{"formula": "antipolar o-HfO2 (Pbca) with 3.12% Pb cation substitution compensated by 1.56% vacancies on the O sublattice", "case": "stress-free, one quasi-random Hf31PbO63 cell", "xc": "HSE06 on r²SCAN+rVV10 geometries", "remark": "not checked against measurements", "calculated band gap (counting any defect levels) [eV]": 4.29}